DFT results

formula & space group & system & theory & remark & result \\
\hline
NbC & Fm-3m & dissolved Si, rich limits set by the pure elements or spontaneous vacancies, ignoring other compounds & r²SCAN & not checked against measurements; this route is in doubt & activation energy for interstitial diffusion at equilibrium under Nb-rich conditions, referenced to the most stable site 6.82 eV; activation energy for interstitial diffusion at equilibrium under C-rich conditions, referenced to the most stable site 6.88 eV \\
2H-MoS2 (P63/mmc) with I on 6.25% of the S sites (2.3×10²¹ cm⁻³) & - & bulk layered crystal, periodic array of neutral dopants, at the undoped r2SCAN+rVV10 lattice, no spin-orbit coupling & HSE06 on r2SCAN+rVV10 geometries & not checked against measurements & calculated centre of gravity of the impurity band in the band gap above the top of the valence band 1.36 eV; calculated E$_{min}$ − E$_{VBM}$ for the impurity band in the gap 0.81 eV; calculated high-energy edge of the impurity band in the forbidden gap, measured from the top of the valence band 1.97 eV; fractional occupation of the impurity band in the band gap 37 %; I character of the in-gap impurity band 12 %; weight of the in-gap impurity band on the neighbors of I 66 % \\
interstitial H atom near the interface of a SiO$_{2}$ layer on Si(001) & - & 0.5 Å deep in the Si from interface 1, bonds to 1 O at charge +1 vs. 1 Si at charge -1 & HSE & one site in one model; its depth differs with its charge; this method missed its lab check & ε(+1/0) − E$_{VBM}$, Si 0.66 eV; distance of the (+1/0) trap level below E$_{C}$ of Si 0.47 eV; E(+1/0) − E$_{V}$, with E$_{V}$ of amorphous SiO$_{2}$ 4.26 eV; E$_{CBM}$(a-SiO$_{2}$) − ε(+1/0) 3.22 eV; ε(0/-1) − E$_{VBM}$, Si 0.84 eV; distance of the (0/-1) trap level below E$_{C}$ of Si 0.28 eV \\
Co_Ru substitutional defect at the coincidence-site interface of RuAl(110) and cubic (3C) SiC(111) with Si termination & - & Γ = 1/1.64 atoms/nm², 13:20 interface supercell, twisted by 16.1°, SiC lattice strained 0.8% and -1.3% & r²SCAN & this method missed its lab check; an idealized interface, with no sites tried inside the SiC; includes a transfer of charge that parted faces wouldn't have & Rice-Wang change in work of separation per solute atom, solute on the SiC fracture surface (negative if embrittling) 1.00 eV; ΔW$_{sep}$/A, solute on the SiC fracture surface 0.10 J/m^2 \\
GaF$_{3}$(01-12) slab with one more GaF$_{3}$ unit & - & reaction Ga* + 3 F* + HI(g) → GaF2I(g) + HF(g) at the added Ga atom (originally bonded to 6 F), surface unit cell of 2.01 nm² & r2SCAN+rVV10 & this method missed its lab check on which materials etch & total reaction energy per atom removed 2.35 eV \\
surface dissociation step CH$_{3}$CNCH* + * → CH$_{2}$CNCH* + H* on Co/Si-terminated CoSi$_{2}$(110) & - & - & harmonic transition-state theory on RPBE//rev-vdW-DF2 & - & log10 k$_{fwd}$ (s⁻¹) at 200 °C 4.2; log10 k$_{fwd}$ (s⁻¹) at 300 °C 5.7; log10 k$_{fwd}$ (s⁻¹) at 400 °C 6.7; log10 k$_{b}$ (s⁻¹ per site, unit coverages) at 300 °C 9.8 \\
an antiparallel bilayer of GaSe-type AlSe on PtSe2 with its upper layer shifted 7/12 of the cell's long diagonal from AbC CbbC stacking & - & sites lettered from the bottom, anions in capitals, strained to a common lattice, AbC AccA is at 1/3 & r2SCAN+rVV10 & not checked against measurements & energy relative to AbC AccA stacking 6.63 meV per unit cell; interlayer spacing d (between the facing atomic planes) 3.300 Å; electrostatic potential offset between vacuum plateaus (top minus bottom) 162.1 mV \\
0°-aligned GaSe bilayer with one layer shifting laterally from AbbA BccB to AbbA CaaC registry & - & vertical pressure P$_{z}$ = 2 GPa, site labels in bottom-up order, uppercase anions & HSE06-D3(BJ) on r2SCAN+rVV10 geometries & not checked against measurements & change in the electrostatic potential offset (upper vacuum plateau minus lower) 59.0 mV; switchable 2D polarization (half the absolute change in out-of-plane dipole moment per unit area) 0.261 pC/m \\
hydroxylated hexagonal La2O3(0001), with 10.0 OH per nm² & - & C atom (in C4H10AlO; bonded to 3 H and C; one of 2 alike) of the adsorbed product of the step O-H* + AlMe2(OiPr) → O-AlMe(OiPr)* + CH4, coverage 0.83 per nm² & r2SCAN on r2SCAN+rVV10 geometries & one of several forms of this termination; the surface is metastable, as it has a lower form; the product may have lower forms & atoms-in-molecules (AIM) charge on C in the ground state 0.02 e \\
InMe3 adsorbed on α-quartz SiO2(10-10) with 7.6 vicinal silanols per nm² & - & molecular adsorption, coverage 0.76 nm⁻² & ωB97M-V//r2SCAN+rVV10 & the same calculation in r2SCAN+rVV10 missed its lab check & adsorption energy, defined as E(adsorbate/surface) − E(surface) − E(free adsorbate) -0.78 eV \\
α-PdCl2(110) & - & reaction Pd* + 2 Cl* + H2(g) → Pd vacancy + PdHCl(g) + HCl(g) at a top Pd atom (originally bonded to 4 Cl), 1.55 nm² cell & r2SCAN+rVV10 & this method missed its lab check on which materials etch & total reaction energy per atom removed 5.44 eV \\
AlCpI adsorbed on Al/Cu-terminated η2-CuAl(001) (axes b < c < a) & - & - & rev-vdW-DF2 & this method missed its lab check; an adsorbate has partly split & formation energy w.r.t. Al(s) + CH$_{4}$(g) + HI(g) + H$_{2}$(g) 3.49 eV \\